formula & space group & case & method & remark & result \\
\hline
NbMn$_8$Ru$_3$ intermetallic & P3m1, trigonal & neutral Ru vacancy defect (next to 12 Mn, 3 Nb and 1 Ru), 36-atom supercell & PBEsol & - & electronic density of states near the Fermi level (within about 0.4 eV) 1.161 states/eV per atom \\
lanthanum gold bromide (La$_4$AuBr$_5$) & C2/m, monoclinic & - & PBEsol & - & softest optical mode frequency at q = 0 (negative if unstable) 32.69 cm^-1 \\
NpIrSn & P-62m & - & optPBE-vdW & - & theoretical bandgap 0.00 eV \\
Zr$_3$PdZn$_2$ intermetallic & P4/mmm, tetragonal & (101) face, 12.5 Å thick film & HSE06 & doubtful: it includes the strain energy of another functional's geometry & surface energy σ 1.75 J m⁻² \\